Computed values

palladium ditelluride (space group P-3m1), +0.75% shear strain between [0001] and [1-100] by r²SCAN => electronic density of states near the Fermi level (within about 0.2 eV) 0.467 states/eV per atom, strain energy per atom 0.074 meV per atom, shearing stress 0.084 GPa
Zn₂InSb₂ (space group I4/mmm) by HSE => electronic density of states near the Fermi level (within about 0.2 eV) 0.287 states/eV per atom
BaPtZnGa2 (space group I-4m2) by HSE => electronic density of states near the Fermi level (within about 0.2 eV) 0.419 states/eV per atom
KSmSe₂ (space group R-3m) by r²SCAN => electronic density of states near the Fermi level (within about 0.2 eV) 1.256 states/eV per atom, mean magnitude of the group velocity on the Fermi surface 0.461 10⁵ m/s, degree of spin polarisation around E_F 99.76 %, max. atomic spin moment m_s 5.046 μB
HfPd₂In (space group P4/mmm) by r²SCAN => electronic density of states near the Fermi level (within about 0.2 eV) 0.561 states/eV per atom, Hill shear modulus 33.36 GPa, E_VRH 93.29 GPa, elastic stiffness constant C11 231.7 GPa, elastic stiffness constant C12 98.06 GPa, elastic stiffness constant C13 132.2 GPa
ScAuAg (space group I4mm) by r²SCAN => electronic density of states near the Fermi level (within about 0.2 eV) 0.348 states/eV per atom, mean magnitude of the group velocity on the Fermi surface 5.760 10⁵ m/s, Hill shear modulus 46.63 GPa, E_VRH 123.1 GPa, elastic stiffness constant C11 142.3 GPa, elastic stiffness constant C12 109.1 GPa
Mn₂AlGa (space group P4/mmm) by LDA (remark: doubtful: it relaxed to a cell whose proportions differ from the given one's by over 8%) => electronic density of states near the Fermi level (within about 0.2 eV) 0.591 states/eV per atom, mean magnitude of the group velocity on the Fermi surface 3.735 10⁵ m/s, degree of spin polarisation around E_F -35.39 %, max. atomic spin moment m_s 2.098 μB
Y₄PtGa₃ (space group Imm2) by HISS => electronic density of states near the Fermi level (within about 0.2 eV) 0.434 states/eV per atom
Ca₄AgAu₂Bi (space group R-3m) by LDA => electronic density of states near the Fermi level (within about 0.2 eV) 0.429 states/eV per atom
NiCu₆ (space group C2/m), +1.5% uniaxial strain along [010] by HSE12 => electronic density of states near the Fermi level (within about 0.2 eV) 0.234 states/eV per atom, strain energy per atom 0.570 meV per atom, applied uniaxial stress (σ > 0 for tension) 1.208 GPa
AmNTe (space group P4/nmm) by HSE06+D3(BJ) => electronic density of states near the Fermi level (within about 0.2 eV) 0.467 states/eV per atom, degree of spin polarisation around E_F 29.49 %, max. atomic spin moment m_s 5.093 μB
Pt₃AuZn₄ (space group P4/mmm), +1.5% uniaxial strain along [100] by GGA-PBEsol => electronic density of states near the Fermi level (within about 0.2 eV) 0.243 states/eV per atom, strain energy per atom 1.231 meV per atom, applied uniaxial stress (σ > 0 for tension) 1.972 GPa